DFT results

| Compound | Space group | Theory | Formation energy [eV/atom] |
|---|---|---|---|
| Na2BiAcF8 | Pmmm | r²SCAN | -3.4 |
| SrZnGaAl<sub>2</sub> | Imm2 | r²SCAN | -0.4 |